DFT results

r2SCAN+rVV10 run on double perovskite strontium copper tungstate finished: calculated density = 7.02 g/cm3, formation energy with respect to competing phases = 11 meV atom⁻¹
r2SCAN meta-GGA run on orthorhombic BaCaMn2As4 (Pmn21, #31) finished: calculated density = 5.20 g/cm3, formation energy with respect to competing phases = 27 meV atom⁻¹, cohesive energy per atom = 3.68 eV per atom
r2SCAN+rVV10 run on tetragonal RbCrF4 (P4/mbm, #127) finished: calculated density = 4.06 g/cm3, cohesive energy per atom = 4.53 eV per atom
r2SCAN meta-GGA run on hexagonal Ca2ThAl6 (P6/mmm, #191) finished: calculated density = 3.84 g/cm3, formation energy with respect to competing phases = 79 meV atom⁻¹, cohesive energy per atom = 3.85 eV per atom, total DOS at the Fermi energy = 0.43 per eV per atom
DFT (PBE) run on NiTa2O6 (P42/mnm) finished: calculated density = 8.24 g/cm3, formation energy with respect to competing phases = 35 meV atom⁻¹, cohesive energy per atom = 6.78 eV per atom
r2SCAN+U run on orthorhombic CaCo4O5 (Pna21, #33) finished: calculated density = 4.62 g/cm3, formation energy with respect to competing phases = 47 meV atom⁻¹
r2SCAN meta-GGA run on 6H-silicon carbide (P63mc, #186) finished: calculated density = 3.22 g/cm3, formation energy with respect to competing phases = -300 meV atom⁻¹, cohesive energy per atom = 6.44 eV per atom [lab value: density 3.2 g/cm³ (α (6H)), cohesive energy 6.34 eV per atom (6H)]
r2SCAN meta-GGA run on rhombohedral Li3Sn (R-3m, #166) finished: calculated density = 3.23 g/cm3, formation energy with respect to competing phases = -4 meV atom⁻¹, cohesive energy per atom = 2.43 eV per atom, total DOS at the Fermi energy = 0.15 per eV per atom
r2SCAN meta-GGA run on KTlI2 (R-3m) finished: calculated density = 4.65 g/cm3, formation energy with respect to competing phases = 3 meV atom⁻¹, cohesive energy per atom = 2.59 eV per atom
r2SCAN meta-GGA run on YNiC2 (Amm2) finished: calculated density = 5.88 g/cm3, formation energy with respect to competing phases = -67 meV atom⁻¹, cohesive energy per atom = 6.44 eV per atom, total DOS at the Fermi energy = 0.27 per eV per atom
r2SCAN+U run on monoclinic cesium diuranate (C2/m, #12) finished: calculated density = 6.48 g/cm3
r2SCAN meta-GGA run on orthorhombic GdCo2Ni4Si4 (Amm2, #38) finished: calculated density = 7.56 g/cm3, cohesive energy per atom = 5.21 eV per atom, total DOS at the Fermi energy = 0.35 per eV per atom
optB86b-vdW run on monoclinic ZrH2I2 (C2/m, #12) finished: calculated density = 4.58 g/cm3, formation energy with respect to competing phases = 54 meV atom⁻¹
r2SCAN meta-GGA run on tetragonal Sr2Ru3Si3 (P4/nmm, #129) finished: calculated density = 5.55 g/cm3, cohesive energy per atom = 5.26 eV per atom, total DOS at the Fermi energy = 0.37 per eV per atom
r2SCAN+U run on monoclinic strontium iron tungstate (P21/c, #14) finished: calculated density = 6.69 g/cm3, formation energy with respect to competing phases = -36 meV atom⁻¹
r2SCAN meta-GGA run on orthorhombic Ta5Nb6Re3Os4 (Cmmm, #65) finished: calculated density = 15.63 g/cm3, total DOS at the Fermi energy = 0.50 per eV per atom
r2SCAN+U run on NiMn2O4 (Imma) finished: calculated density = 5.06 g/cm3, formation energy with respect to competing phases = 80 meV atom⁻¹
DFT (PBE) run on hexagonal RbZnSb (P63/mmc, #194) finished: calculated density = 4.34 g/cm3, formation energy with respect to competing phases = -100 meV atom⁻¹, cohesive energy per atom = 1.92 eV per atom
r2SCAN meta-GGA run on Ba2AuN (R-3m) finished: calculated density = 7.14 g/cm3, cohesive energy per atom = 3.75 eV per atom
r2SCAN meta-GGA run on orthorhombic HfZrIr (Fmmm, #69) finished: calculated density = 12.72 g/cm3, formation energy with respect to competing phases = 66 meV atom⁻¹, cohesive energy per atom = 7.14 eV per atom, total DOS at the Fermi energy = 0.79 per eV per atom
r2SCAN meta-GGA run on CaNi2Zn3 (P6/mmm) finished: calculated density = 6.36 g/cm3, cohesive energy per atom = 2.94 eV per atom, total DOS at the Fermi energy = 0.502 per eV per atom
DFT (PBE) run on cubic Gd2CdS4 (Fd-3m, #227) finished: calculated density = 4.99 g/cm3, formation energy with respect to competing phases = 16 meV atom⁻¹, cohesive energy per atom = 4.58 eV per atom [lab value: Gd2CdS4 (Th3P4 type, I-43d): density 5.76 g/cm³]
r2SCANh run on Ba4Cu3ScO8 (I4/mmm) finished: calculated density = 5.98 g/cm3
r2SCAN meta-GGA run on Tl-2212 (Tl-2212) finished: calculated density = 7.33 g/cm3, formation energy with respect to competing phases = 1 meV atom⁻¹, cohesive energy per atom = 4.43 eV per atom, total DOS at the Fermi energy = 0.09 per eV per atom [lab value: density 7.46 g/cm³ (2212, theoretical density of ideal crystal)]